Calculated properties

We ran PBEsol on tetragonal Ba3ZrHf2O9 (space group P4/mmm, No. 123) (+1% biaxial strain in (001), no Poisson relaxation) and found that its energy relative to the unstrained cell is 3.371 meV/atom and its mean in-plane stress, positive in tension is 4.016 GPa.
When rhombohedral carbon (C) (space group R-3m, No. 166) (-1.6% biaxial strain parallel to (0001)) is calculated with rev-vdW-DF2, the energy relative to the unstrained cell is 18.37 meV/atom and the mean in-plane stress, positive in tension is -21.00 GPa.
When rhombohedral ordered Mg0.25Zn0.75O (space group R3m, No. 160) ([1-100] axis strained by +3%, remaining dimensions unchanged) is calculated with rigid-ion Morse (force field), the energy relative to the unstrained cell is 6.901 meV/atom and the uniaxial stress, positive in tension is 6.185 GPa.
When monoclinic GeSi11 (space group Cm, No. 8) (-2.4% biaxial strain parallel to (001)) is calculated with MACE-MPA-0 (machine-learned potential), the energy relative to the unstrained cell is 12.08 meV/atom and the mean in-plane stress, positive in tension is -3.891 GPa.
We ran PBE on Si5C4Ge (space group I-4) (+0.5% biaxial strain in the (001) plane) and found that its energy relative to the unstrained cell is 0.624 meV/atom and its mean in-plane stress, positive in tension is 1.623 GPa.
When tetragonal KLaZr2O6 (space group I-42m, No. 121) (+2.4% biaxial strain in (001), no Poisson relaxation) is calculated with SevenNet-l3i5 (machine-learned potential), the energy relative to the unstrained cell is 15.85 meV/atom and the mean in-plane stress, positive in tension is 7.018 GPa.
When monoclinic ordered Sn0.5Ge0.5Sb2Se4 (space group Cm, No. 8) (-1.5% biaxial strain parallel to (010)) is calculated with PBEsol, the energy relative to the unstrained cell is 3.952 meV/atom and the mean in-plane stress, positive in tension is -1.491 GPa.
When RuCo2NiSi8 (space group C2/m) (+2% biaxial strain in the (100) plane) is calculated with GFN1-xTB (tight binding), the energy relative to the unstrained cell is 5.957 meV/atom and the mean in-plane stress, positive in tension is 3.130 GPa.